O<sub>3</sub> on (111)-oriented iridium with a preadsorbed MeCp density of 1.9 × 10¹⁴ cm⁻², simulation cell of 1.61 nm² in the surface plane
functional: rev-vdW-DF2
remark: includes a transfer of charge that depends on the cell, and is probably overstated; an adsorbed state may be short-lived; only a state on top of the layer, and a chemisorbed one may have been missed; it may split as it lands
longest O-O bond length within the adsorbate: 1.33 Å